With TASK, we obtain for interstitial O near the SiO₂ interfaces with the +c and −c polar faces of 4H-SiC (interface model 3) (0.7 Å into the amorphous SiO2 from interface 1, the Si face, (0001), of 4H-SiC against SiO2, bonded to 1 C + 1 Si at charge +2, bonded to 2 Si at charge -2) (remark: one site in one model; shallow levels aren't counted) a lowest-formation-energy charge state with the Fermi level at the valence band edge of 4H-SiC of 2 e and a thermodynamically stable charge state with the Fermi level at the 4H-SiC CBM of 0.00 e.